{"formula": "Ge", "case": "(V(Ge)–P(Ge)) defect complex, at the measured lattice, charge -2, spin 1/2, about Cs symmetry, nucleus: Ge with 4 Ge at 2.46 to 2.53 Å, 2.53 Å from the atom with the most spin, mean of 2 alike", "xc": "HSE06 hybrid DFT", "remark": "probably depends on the cell's size; sensitive to the k-mesh", "local spin population from Voronoi analysis [electrons]": 0.070, "integrated s spin density inside the atomic PAW sphere [electrons]": 0.008, "integrated p spin density inside the atomic PAW sphere [electrons]": 0.032, "Nd↑ − Nd↓ in the atom's PAW sphere [electrons]": 0.002}
{"formula": "baddeleyite-type HfO₂", "case": "(Sr(Hf)–F(O)) defect complex, charge 0, spin 1/2, on the O site with 3 Hf at a mean 2.08 Å, about C1 symmetry, nucleus: Sr with 1 F at 2.30 Å and 6 O at 2.31 to 2.47 Å, part of the defect, 2.37 Å from the atom with the most spin", "xc": "DD-PBE0 on HSE06 geometries", "remark": "this charge is never the stable one", "local spin population from Voronoi analysis [electrons]": 0.018}
{"formula": "4H-SiC", "case": "Au(Si), 4H polytype, charge -2, spin 1/2, on the hexagonal site of Si, about Cs symmetry, nucleus: Si with 4 C at 1.80 to 1.91 Å, 3.07 Å from the atom with the most spin, mean of 2 alike", "xc": "PBEsol on HSE06 geometries", "local spin population from Voronoi analysis [electrons]": 0.010}
{"formula": "InGaZnO₄", "sg": "#10", "case": "Re(Ga), Ga and Zn ordered in rows, charge +1, spin 3/2, about C1 symmetry, nucleus: Re with 5 O at 1.92 to 2.09 Å, part of the defect and with the most spin", "xc": "r2SCAN on HSE06 geometries", "local spin population from Voronoi analysis [electrons]": 2.127}
{"formula": "Si", "case": "Be(Si), charge -1, spin 1/2, about Cs symmetry, nucleus: Si with 1 Be at 2.21 Å and 3 Si at 2.35 to 2.38 Å, 3.64 Å from the atom with the most spin, mean of 2 alike", "xc": "r2SCAN on HSE06 geometries", "remark": "probably depends on the cell's size", "local spin population from Voronoi analysis [electrons]": 0.026}
{"formula": "cassiterite (SnO₂)", "case": "(Sb(Sn)–Al(Sn)) defect complex, charge +1, spin 1/2, about C1 symmetry, nucleus: Sn with 6 O at 2.03 to 2.22 Å, 2.22 Å from the atom with the most spin, the lower in isotropic coupling's size of 2 such", "xc": "PBEsol on HSE06 geometries", "local spin population from Voronoi analysis [electrons]": -0.005}
{"formula": "GaP", "case": "(Hᵢ–Mg(Ga)) defect complex, charge -1, spin 1/2, about Cs symmetry, nucleus: Ga with 4 P at 2.35 to 2.36 Å, 3.87 Å from the atom with the most spin", "xc": "DD-PBE0 on HSE06 geometries", "remark": "this charge is never the stable one", "local spin population from Voronoi analysis [electrons]": 0.026}
{"formula": "zircon-type HfSiO₄", "case": "(Si(Hf)–B(Si)) defect complex, charge -2, spin 1/2, about Cs symmetry, nucleus: Hf with 8 O at 2.10 to 2.32 Å, 3.34 Å from the atom with the most spin, mean of 2 alike", "xc": "r2SCAN on HSE06 geometries", "local spin population from Voronoi analysis [electrons]": 0.003}